non-crystalline InGaZnO4 formed by cooling at 270 kelvin per picosecond, O atom (bonded to 2 In and 1 Zn; 3.29 Å from the defect) at an O vacancy holding one H (charge +1; as H on metal; the missing O was bonded to 1 In, 1 Ga and 1 Zn; nearest metals Ga at 1.8 Å, Zn at 1.9 Å, In at 2.2 Å, Zn at 3.2 Å and Ga at 3.2 Å) | LAK on r2SCAN geometries (remark: such values missed their lab check; a learned potential made the glass) | C_Q (e²qQ/h) of ¹⁷O 2.91 MHz